Compound  Space group  System  Method  Remark  Result
YB$_2$C$_2$  No. 12  -  DFT (PBE)  -  density of electronic states g(E) within roughly 0.4 eV on either side of the Fermi level 0.172 states/eV per atom
Si  No. 141  substitutional Ga atom (Ga$_{\mathrm{Si}}$), under +1% of biaxial strain in the (001) plane, 1 in 54  DFT (PBEsol)  -  cell parameter a 3.881 Å; c-axis lattice parameter 5.387 Å; average of the 4 shortest interatomic distances from the doping site 2.381 Å; volumetric strain based on volume per atom -0.062 %
FeRu3Zn2Ge2  I4mm  -  DFT (PBE)  -  E$_{form}$ -0.05 eV per atom
RuCo$_5$(001) slab  No. 10  12.4 Å film  DFT (PBE)  -  surface energy per unit area 2.17 J m-2
CrPtTe$_4$(10$\bar{1}$0) slab  No. 164  6.9 Å film  DFT (PBEsol)  -  magnetization M 0.48 μ_B/atom
Ag$_3$Cu$_3$Sn$_2$  No. 6  -  TPSS  -  density of electronic states g(E) within roughly 0.4 eV on either side of the Fermi level 0.246 states/eV per atom
Ga2AlSb3  P3m1  neutral Sb vacancy (site 2 of 6), 36-atom cell, from the pure elements  PET-OMat-S (machine-learned potential)  -  energy of formation 2.62 eV
YSc$_2$In$_2$N$_5$  No. 71  Si dopant on a N site (Si$_{\mathrm{N}}$) (next to 2 In and 4 Sc), 20% Si  DFT (PBE)  -  cell parameter a 3.228 Å; unit cell dimension b 5.696 Å; c-axis lattice parameter 16.67 Å; average of the 6 shortest interatomic distances from the doping site 2.782 Å; volumetric strain based on volume per atom 19.59 %
Ga$_5$AlN$_6$  No. 8  Si dopant on a Ga site (Si$_{\mathrm{Ga}}$) (site 3 of 5), 1 in 15  DFT (PBE)  -  cell parameter a 11.82 Å; unit cell dimension b 3.200 Å; c-axis lattice parameter 7.610 Å; average of the 4 shortest interatomic distances from the doping site 1.794 Å; volumetric strain based on volume per atom -0.015 %
rhombohedral Sb2Te3  R-3m  neutral Te interstitial, under +3% of biaxial strain in the (0001) plane, 35-atom cell  PBE+D3(BJ)  -  largest displacement magnitude among host-lattice atoms 1.293 Å
ordered SnS$_{0.2}$Se$_{1.8}$  No. 156  Sb dopant on a Se site (Sb$_{\mathrm{Se}}$) (site 8 of 9), 1 in 27  PBEsol+D3(BJ)  doubtful: it includes the strain energy of another functional's geometry  substitution energy E$_{sub}$ 1.34 eV
BaAl$_2$TiO$_6$  No. 148  Ge dopant on an Al site (Ge$_{\mathrm{Al}}$), 1 in 8  DFT (PBE)  -  total spin magnetic moment of the cell 0.999 Bohr magnetons; highest spin moment of any atom 0.266 Bohr magnetons
rock-salt SrSe  Fm-3m  (110) surface, 11.0 Å film  PBE0@PBE  -  IP 5.04 eV
Pt2In3Al  Cmmm  -  DFT (PBEsol)  -  bulk modulus B$_0$ 113 GPa
HfSnPtSe6  P3m1  Bi substituting for Sn, 1 in 4  DFT (PBEsol)  doubtful: it includes the strain energy of another functional's geometry  substitution energy E$_{sub}$ 0.85 eV
Ga$_3$NO$_3$(0001) slab  No. 176  6.2 Å film  DFT (PBEsol)  -  mean nearest-neighbour (NN) spacing 1.800 Å; geometric slab thickness excluding atomic radii 5.549 Å; shortest nearest-neighbor distance 1.759 Å